DFT (LDA) predicts that Hf3ZrC4 (Pm-3m, No. 221) has an average volume per atom of 12.1 Å³/atom.

hybrid DFT (HSE06) predicts that NbGa (Cmcm) (-0.5% biaxial strain in the (010) plane) has an average volume per atom of 16.3 Å³/atom.

DFT (r2SCAN) gives K7TaO6 (R3, No. 146) an average volume per atom of 17.8 Å³/atom.

DFT (r2SCAN) predicts that Y6InBiCO (F-43m) has an average volume per atom of 22.8 Å³/atom.

DFT-PBEsol gives YTl2BiSe4 (P2/m, No. 10) an average volume per atom of 28.4 Å³/atom.

AM05 predicts that Al2Se5 (I4/m, No. 87) (-2% axial strain in the [100] direction) has an average volume per atom of 23.9 Å³/atom.

r2SCAN+D3(BJ) gives TaNb3Pt (Cmmm, No. 65) an average volume per atom of 17.1 Å³/atom.

hybrid DFT (HSE06) gives In2SiO (R-3m, No. 166) an average volume per atom of 19.0 Å³/atom.